Computed values

| compound | space group | case | method | result |
|---|---|---|---|---|
| Ru | P63/mmc | randomly placed As atoms on Ru sites, 3.1 per 100 lattice sites | r2SCAN on PBEsol geometries | rough share of the projected density of states at the Fermi level (on Ru) 99 %; rough share of the projected density of states at the Fermi level (on As) 1 % |
| scandium trialuminide (Al3Sc) | No. 221 | random substitution of scandium by zirconium, 12.0 defects per 100 lattice sites, i.e. 48% of the Sc sublattice | r2SCAN on PBEsol geometries | rough share of the projected density of states at the Fermi level (on Sc) 34 %; rough share of the projected density of states at the Fermi level (on Al) 33 %; rough share of the projected density of states at the Fermi level (on Zr) 33 % |